When ZrW$_2$CrMo$_2$N$_6$ [P312] is calculated with MACE-MPA-0 (machine-learned potential) (remark: doubtful: the cell and its end members may not have kept one structure), the ΔE$_{mix}$ vs. P312 ZrW$_2$Mo$_3$N$_6$ and P312 ZrW$_2$Cr$_3$N$_6$ is 13.69 meV/atom.